Simulation summary

We ran r²SCAN on r²SCAN+rVV10 geometries on an O atom (in C4H12NO3Si; bonded to H and O; donating an H bond to O) of the adsorbed product of the step O-SiH2(NEt2)* + O3 → O-SiH2(NEtCHMe-OOOH)* (earlier: SiH2(NEt2)2 binds at O-H and loses NEt2 as HNEt2) on α-cristobalite SiO2(101) with 4.9 single silanols per nm² (coverage 0.61 per nm²) (remark: the product may have lower forms; less sure, as electrons probably drifted into a level that the hole pulls down) and found that its Bader charge of O with the core hole (hole charge included) is -0.58 e and its Bader electrons gained by the adsorbate upon core-hole creation (overestimates the charge transfer) is 0.08.